Simulation summary

Q: What does HISS give for a regular arsenic-arsenic bond near the interface of Al2O3 with the arsenic-terminated (001) face of In0.5Ga0.5As (1.2 Å into the In0.5Ga0.5As from interface 2, the lower As-terminated (001) face of In0.5Ga0.5As against Al2O3, at a site bonded to 1 Al + 1 As + 1 Ga + 1 In) (remark: one site in one model; shallow levels aren't counted; a lower state of another sort isn't counted)?
A: The equilibrium defect charge state across the full band gap of In0.5Ga0.5As is 0.00 e.